Computed values

Hg5O2 in P-1, #2, temperature: 600, doping: 20 | r²SCAN | two-signed thermoelectric power at T = 600 K: 0 uV/K
Nd3LuN4 in P4/mmm, #123, temperature: 600, doping: 20 | r²SCAN (remark: 4f levels left out) | two-signed thermoelectric power at T = 600 K: -59 uV/K | ratio of best-axis to polycrystalline power factor (p-type): 1.08